According to HSE06, orthorhombic Ba3SrBi4O10 in Pmc21 has a calculated band gap of 3.28 eV.

At the HSE06 level, Al substituting for Ti (3-fold site) in Ti2MoC2Si in P63mc (1 in 16) shows a density of states within about 0.4 eV of the Fermi level of 0.237 states/eV per atom.

At the r²SCAN level, the (11-20) surface of CsScGeBr6 in P312 (3.5 Å film) shows a calculated smallest direct gap of 3.039 eV.

According to HISS, B incorporated on the C sublattice (B_C) (next to 3 Ta and 3 V) in rhombohedral HfTaVC2 in R3m (1 out of 14) has a density of states within about 0.4 eV of the Fermi level of 0.375 states/eV per atom.

According to r2SCAN+rVV10, tetragonal Hf2Ni2Sn in P42/mnm (remark: doubtful: it includes the strain energy of another functional's geometry) has a formation energy of -0.60 eV/atom.

At the LDA level, a nanosheet of monoclinic ordered WS1.5Se0.5 in P21/m (2 ML) shows an ionization potential of 5.16 eV.

At the r²SCAN level, Mo incorporated on the W sublattice (Mo_W) (site 4 of 4) in tetragonal NbW7 in P4/mmm (1 out of 28) shows a substitution energy of -0.04 eV.

At the r2SCAN+rVV10 level, the monoclinic Mg2B (1 0 0) surface in C2/m (10.8 Å slab) shows a calculated band gap of 0.00 eV.